Calculated properties

Crystal  Symmetry  Method  Atomic volume [A^3/atom]
K2NdTmS4  P2/m  r²SCAN+rVV10  26.1